Calculated properties

crystal, symmetry, system, theory, remark, result
amorphous In-Ga-Zn oxide (In:Ga:Zn = 5:1:6), -, "In atom (neighbours O at 2.11, 2.16, 2.17 and 2.21 Å; H at 1.77 Å; nearest metal Zn at 2.98 Å; 1.77 Å from the defect) at an O vacancy holding two H (charge 0; as two H on metals; the missing O was bonded to 1 In and 2 Zn; nearest metals Zn at 1.9 Å, In at 2.1 Å, Zn at 2.1 Å, Zn at 2.8 Å and Zn at 3.0 Å)", r2SCAN, "such values missed their lab check, which had only other elements; a learned potential made the glass; includes a lasting rearrangement of the glass", ¹¹⁵In NQCC (C_Q) 339 MHz; η_Q 0.56
monoclinic HfO₂, "P2₁/c, #14", "zirconium-nitrogen pair (Zr(Hf)–Nᵢ), charge 0, spin 1/2, about C1 symmetry, nucleus: O with 3 Hf at 2.15 to 2.24 Å and 1 Zr at 2.27 Å, 2.76 Å from the atom with the most spin", r2SCAN on HSE06 geometries, this charge is never the stable one; in a test radical the isotropic part was over 25% off the all-electron value, ¹⁷O Fermi contact term -16.4 MHz; ¹⁷O anisotropic HFCC A_aniso (A∥ = A_iso + 2A_aniso) -5.46 MHz
oxygen vacancy (V_O) in amorphous indium zinc oxide with In:Zn = 2:1, -, independent structural model 3 with 168 atoms, r2SCAN + transition-state theory, a learned potential made the glass; not checked against measurements; corrected for the glass's own relaxation; a lower path may be missing, "log₁₀(D₀ / cm² s⁻¹) for charge state +2, 100–400 °C -1.1"
adsorbed MoBr₄ on Si-terminated Mo₃Si(110) carrying 17.7 pre-adsorbed Mo per nm², -, supercell area of 1.35 nm², optB88-vdW//rev-vdW-DF2, the same calculation in rev-vdW-DF2 missed its lab check on clean surfaces; an adsorbed state may be short-lived; it may split as it lands, adsorption energy ΔE_ads (exothermic negative) -7.30 eV
"CF₂ on Ge(100)(2×1) with a single SH and a single H on each dimer, the SH groups aligned on one side of the row", -, "coverage 0.78 × 10¹⁴ cm⁻², molecular state", RPBE-D3//r2SCAN+rVV10, "not checked against measurements; at best metastable, as a reacted form is lower in r2SCAN+rVV10", adsorbate binding energy E_b (more negative = stronger binding) -0.17 eV
an extra Co atom in amorphous AlN, -, "charge 0, mean over cells' lowest sites", r2SCAN, a learned potential made the glass, Bader charge of Co -0.30 e; total magnetic moment 1 μB
theta-Al2O3, C2/m, "Ga on Al's site next to Si on Al's site, charge 0, spin 1/2, on the Al site with 4 O at a mean 1.77 Å and the Al site with 4 O at a mean 1.77 Å, about C1 symmetry, nucleus: O with 2 Al at 1.82 to 1.83 Å and 1 Ga at 1.84 Å, 3.34 Å from the atom with the most spin", r2SCAN on HSE06 geometries, this charge is never the stable one; in a test radical the isotropic part was over 25% off the all-electron value, ¹⁷O Fermi contact term -89.3 MHz; ¹⁷O anisotropic HFCC A_aniso (A∥ = A_iso + 2A_aniso) -8.97 MHz
alpha-quartz SiO2, P3221, "S on O's site next to Zr on Si's site, charge +2, atom: S with 1 O at 1.78 Å, 1 Si at 2.15 Å and 1 Zr at 3.02 Å, part of the defect", HSE06 ΔSCF on r2SCAN geometries, "such values missed their lab check, which had only other elements", S 2p BE shift referenced to the sulfur-on-oxygen defect with charge 0 3.79 eV
amorphous InGaO_x (In/Ga = 2/1), -, "O atom (bonded to 2 In and 1 Ga; 3.40 Å from the defect) at interstitial H (charge -1; as H on metal; nearest metals In at 1.8 Å, In at 2.0 Å, Ga at 2.4 Å, Ga at 3.3 Å and Ga at 3.6 Å)", LAK on r2SCAN geometries, such values missed their lab check; a learned potential made the glass; usually not the lowest form at this charge, C_Q(¹⁷O) 4.84 MHz
bare rutile TiO₂(110), -, "recoil ejection of O from the surface, momentum imparted along the outward normal to the topmost atom, O, held to the surface by 2 O-Ti bonds, 1.15 nm² surface cell at 0 K", r2SCAN molecular dynamics, "not checked against measurements; from the kinematics of one elastic head-on hit from behind, so not a sputtering threshold", kinematic minimum of the He ion energy for producing the threshold recoil 13.5 eV; kinematic minimum of the Ne ion energy for producing the threshold recoil 8.77 eV; kinematic minimum of the Ar ion energy for producing the threshold recoil 10.6 eV; kinematic minimum of the Kr ion energy for producing the threshold recoil 16.1 eV; kinematic minimum of the Xe ion energy for producing the threshold recoil 22.3 eV; electron energy E_e required to produce the threshold recoil in a head-on elastic collision 59.6 keV
gaseous Fe(CO)3, -, name: tricarbonyliron, binary-encounter-Bethe (BEB) theory on Hartree-Fock orbitals with an ωB97M-V threshold, not checked against measurements, total electron impact ionisation cross-section at 8 eV 0.0269 Å²; total electron impact ionisation cross-section at 10 eV 0.226 Å²; total electron impact ionisation cross-section at 12 eV 0.560 Å²; total electron impact ionisation cross-section at 15 eV 1.12 Å²
"RuCp2 adsorbed on fluorinated MgO(111), with 13.1 bridging F per nm²", -, "coverage 1.09 × 10¹⁴ cm⁻², molecular state", HSE06-D3//r2SCAN+rVV10, not checked against measurements, adsorbate binding energy E_b (more negative = stronger binding) -0.53 eV
one C atom on free-standing graphene with a four-atom hole (one C and its three neighbours), -, -, rev-vdW-DF2 on r2SCAN+rVV10 geometries, barely checked against measurements, "E_b (most stable site, vs. free atom, positive when bound) 8.12 eV; lowest-energy-site energy relative to adsorption on the pristine layer -6.78 eV"
OH-terminated β-Ga₂O₃(010) with 5.8 terminal and 5.8 bridging hydroxyls per nm², -, "Sn atom (in C4H12N2Sn; bonded to 2 N, and to 4 O of the surface) of the adsorbed product of the step O-H* + O-Sn(NMe2)3* → (O)2Sn(NMe2)2* + HNMe2 (earlier: Sn(NMe2)4 binds at O-H and loses NMe2 as HNMe2), adsorbate coverage of 0.73 per nm²", HSE06 ΔSCF on r2SCAN+rVV10 geometries, "its lab check passed, but had no case like this; its calibration, in a metal, may not carry over; the product may have lower forms", "Sn 3d5/2 core ionization energy (relative to the vacuum level of the surface with no adsorbate, calibrated using one experimental peak) 491.26 eV"
4H-SiC, P63mc, "Mg on Si's site next to a vacancy of Si, on the quasi-cubic site of Si and the quasi-cubic site of Si, net spin 0 μB at charge 0 and 1 μB at charge -1, in a metastable form at charge -1", r2SCAN, the same atoms are lower as another defect; the spin is unsure; may be a broken-symmetry spin state; such values missed their lab check, "emission FWHM at 0 K for electron capture in charge state 0 0.34 eV; spectral width of the emission at T = 0 K (h⁺ capture, initial q = -1) 0.38 eV"
"In-Ga-Zn oxide (amorphous, 3:2:1 metal atomic ratio)", -, "O atom (neighbours In at 2.16 Å (which has 6 O), In at 2.16 Å (5 O), In at 2.18 Å (5 O), In at 2.24 Å (6 O)), defect-free quenched configuration #7, spectral broadening 1 eV, measured ZnO peak used as the energy calibration standard", LAK with a full core hole on r2SCAN geometries, not checked against measurements; a learned potential made the glass, "O K-edge XANES peak height (absolute cross section, peak 1 of 2) 1.08 Mb; X-ray absorption cross-section σ at the 2nd of 2 O K-edge peaks 1.03 Mb"
aqueous reaction H15FSi10 (SMILES F[Si]12[SiH2][SiH]3[SiH2][SiH]([SiH2][SiH]([SiH2]3)[SiH2]1)[SiH2]2) + S(O)2(OH)(OOH) → H15FOSi10 (SMILES F[Si]12O[SiH2][SiH]3[SiH2][SiH]([SiH2][SiH]([SiH2]3)[SiH2]1)[SiH2]2) + H2SO4, -, "undissociated solutes at 1 mol L⁻¹ in pure water, no explicit solvent molecules", DLPNO-CCSD(T)/CBS//B3LYP-D4 plus ωB97M-V/SMD solvation, checked against only a few measurements, Δ_rG(25 °C) -525.7 kJ/mol
near-interfacial H_i defect in an a-HfO₂/a-SiO₂ stack, -, "1.8 Å from interface 1 in a-HfO₂, bonded to 1 O for q = +1 and to 2 Hf for q = -1", HSE06, "one site in one model; the H stays a proton, with its electrons on the stack's own atoms", "total spin magnetization in charge state 0 1 μB; H–O bond length, the shortest bond of the H atom, in charge state 0 0.967 Å; IAO charge of the H atom, charge state 0 0.41 e; largest Hirshfeld atomic magnetic moment, on Hf, in charge state 0 0.33 μB"
"bare, unpassivated (1̄11) surface of the monoclinic polymorph of ZrO₂", -, "surface Zr atom (bonded to 6 O, and to N of the adsorbate; 1.4 Å below the adsorbate-free surface's top heavy atom; one of 2 alike) beside intact adsorbed benzotriazole, adsorbate coverage of 0.75 per nm²", HSE06 ΔSCF on r2SCAN+rVV10 geometries, "its lab check passed, but had no case like this; less sure for a transition metal in a compound", binding energy offset of the zirconium 3d5/2 photoemission peak from the substrate's own peak 0.08 eV
tetragonal Al₂SbAs, "P4̄m2, #115", "rhenium at the aluminum position, ordered structure, atoms exchanged with the bulk elements", r2SCAN+rVV10 with HSE06 band edges, not checked against measurements, E_form (E_F at midgap) 3.92 eV; defect charge state q (E_F at midgap) 0.00 e
tetragonal SrTiO₃, "I4/mcm, #140", "molybdenum at the titanium position, total magnetic moment 0 μB for q = +2 and 1 μB for q = +1", HSE06, "the carrier changes its orbital on the way; depends on the cell's size; may include a distortion of the host itself; such barriers missed their lab check, and real ones can be far lower", "Marcus-theory energy barrier to electron capture, initial charge +2 0.00 eV; classical barrier for hole capture at charge state +1 (configuration-coordinate diagram) 0.66 eV; Marcus-theory energy barrier to hole capture, initial charge +1 0.64 eV"
wurtzite AlN, P63mc, "C on N's site next to Ti on Al's site, charge +1, spin 1/2, about C3v symmetry, nucleus: Al with 4 N at 1.89 to 1.90 Å, 4.32 Å from the atom with the most spin, mean of 6 alike", r2SCAN on HSE06 geometries, the isotropic part lacks core polarization, isotropic component of the aluminum-27 hyperfine interaction -0.23 MHz; ²⁷Al anisotropic hyperfine constant b (A∥ = a + 2b) 0.57 MHz
"Zn₀.₆₇Mg₀.₃₃O:Sn with compensating cation vacancies, layered hexagonal with the layers fixed flat, cation-site fractions 4.17% Sn and 4.17% vacant", -, "stress-free, Zn₂₈Mg₁₆Sn₂O₄₈ SQS supercell, one configuration", r2SCAN, not checked against measurements, E − E_wz 16.8 meV per formula unit
clean Rh(111) surface, -, "surface Rh atom (bonded to 9 Rh, and to C and Ru of the adsorbate; 0.2 Å above the adsorbate-free surface's top heavy atom) beside intact adsorbed Ru(EtCp)2, adsorbate coverage of 1.01 per nm²", r2SCAN on r2SCAN+rVV10 geometries, "partly dissociated, with a bond stretched by over 18%", "ground-state q_Bader(Rh) 0.03 e; final-state partial charge on Rh from Bader analysis, including the charge of the core hole -0.09 e"